Calculated properties

When the (100) surface plane of tetragonal Zn2SnS4 (I-42m) is calculated with r2SCAN, the surface energy is 0.43 J/m2.

When the (112) surface plane of orthorhombic TmYPd (Pnma) is calculated with r2SCAN, the surface energy is 1.16 J/m2.

When the (121) surface plane of orthorhombic Li5YS4 (Immm) is calculated with r2SCAN, the surface energy is 0.45 J/m2.

We ran r2SCAN on the (210) surface plane of cubic Mo3Zn2N (P4132) and found that its surface energy is 2.32 J/m2.

When the (100) surface plane of spinel Ge3N4 is calculated with r2SCAN, the surface energy is 1.92 J/m2.

When the (100) surface plane of orthorhombic CaYMg6 (Amm2) is calculated with r2SCAN, the surface energy is 0.74 J/m2.

We ran r2SCAN on the (011) surface plane of monoclinic Cu11In9 (P2/m) and found that its surface energy is 1.08 J/m2.

We ran r2SCAN on the (10-11) surface of InZr4N3 (P63/mmc) and found that its surface energy is 1.88 J/m2.

When the (001) surface of ZrSiTe (P4/nmm) is calculated with r2SCAN+D4, the surface energy is 0.18 J/m2.

When the (112) surface plane of orthorhombic Tb2Co2Al (Immm) is calculated with r2SCAN, the surface energy is 1.31 J/m2.

When the (131) surface of MgSc5N6 (C2/m) is calculated with r2SCAN, the surface energy is 1.31 J/m2.

When the (010) surface plane of orthorhombic Ti4Zn3Ga (Pmmm) is calculated with r2SCAN, the surface energy is 1.79 J/m2.

We ran r2SCAN on the (0001) surface plane of AlB2-type ThNi2 (no spin) and found that its surface energy is 1.64 J/m2.

When the (100) surface plane of cubic Er3Cu3Sb4 (I-43d) is calculated with r2SCAN (remark: may be polar), the surface energy is 1.14 J/m2.

When the (211) surface plane of FeB-type ThSi is calculated with r2SCAN, the surface energy is 1.26 J/m2.

When the (100) surface plane of cubic Sc3SnB (Pm-3m) is calculated with PBEsol, the surface energy is 1.46 J/m2.